Within r2SCAN with HSE06 band edges, the F_Se defect in stannite-type CuZn₂GaSe₄ (at the defect's most favorable μ limit) is found to have a defect formation energy of the +1 charge state for EF at the valence band edge of 0.73 eV, a defect formation energy of the 0 charge state for EF at the valence band edge of 2.19 eV and a defect formation energy of the -1 charge state for EF at the valence band edge of 3.37 eV. O on P's site in Ca3Si8P14 [P21/c] (site 4e at 0.41 0.1 0.29, in the growth that favours it most) was studied in r2SCAN with HSE06 band edges, where its defect formation energy of the +1 charge state for EF at the valence band edge equals 1.71 eV, its defect formation energy of the 0 charge state for EF at the valence band edge equals 2.32 eV and its defect formation energy of the -1 charge state for EF at the valence band edge equals 2.63 eV. Within r2SCAN+rVV10 with HSE06 band edges, As on S's site in AlPS4 [P-42c] (in the growth that favours it most) is found to have a defect formation energy of the +1 charge state for EF at the valence band edge of 0.98 eV, a defect formation energy of the 0 charge state for EF at the valence band edge of 1.90 eV and a defect formation energy of the -1 charge state for EF at the valence band edge of 4.03 eV. Within r2SCAN+rVV10 with HSE06 band edges, the Te_Sb defect in trigonal SrMg₂Sb₂ [#164] (at the defect's most favorable μ limit) is found to have a defect formation energy of the +1 charge state for EF at the valence band edge of -0.62 eV and a defect formation energy of the 0 charge state for EF at the valence band edge of 0.85 eV. Within r2SCAN+rVV10 with HSE06 band edges, N on Te's site in HgZn3Te4 [Pmn21] (site 4b at 0.24 0.66 0.36, in the growth that favours it most) is found to have a defect formation energy of the +1 charge state for EF at the valence band edge of 3.94 eV, a defect formation energy of the 0 charge state for EF at the valence band edge of 3.48 eV and a defect formation energy of the -1 charge state for EF at the valence band edge of 3.52 eV. Within r2SCAN with HSE06 band edges, the V_F defect in cubic perovskite KMgF₃ (at the defect's most favorable μ limit) is found to have a defect formation energy of the +1 charge state for EF at the valence band edge of -5.67 eV, a defect formation energy of the 0 charge state for EF at the valence band edge of 1.30 eV and a defect formation energy of the -1 charge state for EF at the valence band edge of 9.89 eV. The N_O defect in orthorhombic Cd₂ZnO₃ [#44] (Wyckoff position 2b at (0, 0.5, 0.72), most favourable chemical potential limit for the defect) was studied in r2SCAN with HSE06 band edges (remark: further charges may be stable), where its defect formation energy of the +2 charge state for EF at the valence band edge equals 2.03 eV, its defect formation energy of the 0 charge state for EF at the valence band edge equals 2.97 eV and its defect formation energy of the -1 charge state for EF at the valence band edge equals 4.44 eV. Within r2SCAN with HSE06 band edges, N on O's site in La2Ti2O7 [P21] (site 2a at 0.27 0.66 0.59, in the growth that favours it most) is found to have a defect formation energy of the +3 charge state for EF at the valence band edge of -3.38 eV, a defect formation energy of the +2 charge state for EF at the valence band edge of -1.92 eV, a defect formation energy of the 0 charge state for EF at the valence band edge of 2.38 eV and a defect formation energy of the -1 charge state for EF at the valence band edge of 4.08 eV.